First-principles data

compound, space group, system, experiment, functional, remark, result
ZrPtSe4, #10, -, -, PBE0, -, calculated energy band gap 0.97 eV
Ge2ZrTiO6, Pmm2, -, -, HSEsol, -, calculated energy band gap 2.39 eV
calcite-type VBO3, #167, -, -, GGA-PBE, -, electronic density of states near the Fermi level (within about 0.2 eV) 0.346 states/eV per atom; spin polarization ratio near the Fermi energy 100 %; maximum atom-resolved spin moment 2.180 μB
PbFeO2, #123, -, -, PW91, doubtful, cell volume per atom 14.3 Å^3/atom
NbCoCu, #74, -, -, GGA-PBEsol, -, electronic density of states near the Fermi level (within about 0.2 eV) 1.278 states/eV per atom; spin polarization ratio near the Fermi energy 5.67 %; maximum atom-resolved spin moment 0.225 μB
In3GaO6, #146, +0.8% biaxial strain parallel to (10-10), -, GGA-PBEsol, -, total energy per atom referenced to zero strain 1.053 meV atom⁻¹; average in-plane stress (tensile positive) 2.021 GPa
hcp Fe, -, +1.5% biaxial strain parallel to (0001), -, GGA-PBEsol, -, electronic density of states near the Fermi level (within about 0.2 eV) 1.228 states/eV per atom; average Fermi velocity 3.664 10⁵ m/s; total energy per atom referenced to zero strain 8.975 meV atom⁻¹; average in-plane stress (tensile positive) 9.620 GPa
zinc-blende InP, F-43m, -, "band gap = 1.35 eV (sphalerite, at Γ)", GW (G0W0@LDA), -, calculated energy band gap 1.16 eV
LiVF3, R-3, -4.5% biaxial strain in the (0001) plane, -, GGA-PBEsol, -, a 4.605 angstrom; lattice parameter c 15.58 angstrom; D_calc 4.000 g/cm³; ⟨dNN⟩ 1.910 angstrom; distance from lithium to the closest atom in its first coordination shell 1.878 angstrom; maximum first-shell Li–neighbour separation r_max 2.067 angstrom
Si-XII, -, -, "Si (Fd-3m): shear modulus = 66.2 GPa, Young's modulus = 165 GPa (bulk), Poisson's ratio = 0.28 (298 K), Vickers hardness = 11.7 GPa (175 g load), longitudinal speed of sound = 8.929 km/s (298 K, quasi-isotropic)", spline MEAM (force field), doubtful: this method may have relaxed the cell to another structure than the given one, isotropic shear modulus μ (Hill approximation) 108.0 GPa; aggregate Young's modulus Y (VRH) 277.0 GPa; ΔE vs. the cubic diamond phase 75.50 meV atom⁻¹; Poisson's ratio (Hill) 0.283; empirically estimated Vickers hardness 16.30 GPa; aggregate compressional wave velocity VP 11.42 km s⁻¹
CoNiGeSi, #26, under uniaxial strain of +3% in the [100] direction, -, PET-MAD-S 1.6 (machine-learned potential), -, total energy per atom referenced to zero strain 3.473 meV atom⁻¹; axial stress under uniaxial loading (tensile positive) 3.033 GPa
cubic Sr2MgWO6, -, -, -, MACE-MPA-0 (machine-learned potential), -, cell volume per atom 12.9 Å^3/atom
PtCuAl4, #123, -, -, rev-vdW-DF2, -, E_f -0.34 eV atom⁻¹
LiCd7, #187, -, -, GGA-PBE, -, electronic density of states near the Fermi level (within about 0.2 eV) 0.281 states/eV per atom
VSnPtSe6, #156, -, -, GGA-PBE, -, electronic density of states near the Fermi level (within about 0.2 eV) 0.355 states/eV per atom; spin polarization ratio near the Fermi energy 70.34 %; maximum atom-resolved spin moment 1.947 μB
SrLaGaO4, I4mm, -1% uniaxial strain along [110], -, WC, -, cell volume per atom 13.2 Å^3/atom